First-principles data

Be2Al6O11 [C2/c] / r2SCAN / volumetric mass density: 3.77 g/cm3 / crystal binding energy relative to isolated atoms: 6.34 eV/atom
chalcopyrite CdGeP2 [I-42d] / r2SCAN / volumetric mass density: 4.57 g/cm3 / E_compound − E_competing phases: -18 meV per atom / crystal binding energy relative to isolated atoms: 3.10 eV/atom; vs lab value: density = 4.48 g/cm³ (chalcopyrite)
Rb2HgSe2 [I4/mmm] / r2SCAN+rVV10 / volumetric mass density: 4.30 g/cm3 / E_compound − E_competing phases: 30 meV per atom / crystal binding energy relative to isolated atoms: 2.53 eV/atom
tetragonal HfSiTe [P4/nmm] / r2SCAN+D4 / volumetric mass density: 8.24 g/cm3 / E_compound − E_competing phases: -18 meV per atom / electronic density of states at the Fermi level N(EF): 0.21 per eV per atom; vs lab value: density = 8.47 g/cm³ (calculated from lattice parameters)
rhombohedral In5Pt3 [R-3m] / r2SCAN / volumetric mass density: 11.55 g/cm3 / E_compound − E_competing phases: 22 meV per atom / crystal binding energy relative to isolated atoms: 4.22 eV/atom / electronic density of states at the Fermi level N(EF): 0.36 per eV per atom
NaWO3 [Pm-3m] / r2SCAN / volumetric mass density: 7.27 g/cm3 / E_compound − E_competing phases: 4 meV per atom / crystal binding energy relative to isolated atoms: 5.80 eV/atom / electronic density of states at the Fermi level N(EF): 0.19 per eV per atom
orthorhombic O4SiV [Cmcm] / r2SCAN+U / volumetric mass density: 3.71 g/cm3 / E_compound − E_competing phases: 101 meV per atom
orthorhombic Ge3Ir2PtRb2 [Pmmn] / r2SCAN / volumetric mass density: 7.63 g/cm3 / E_compound − E_competing phases: 66 meV per atom / crystal binding energy relative to isolated atoms: 4.48 eV/atom / electronic density of states at the Fermi level N(EF): 0.16 per eV per atom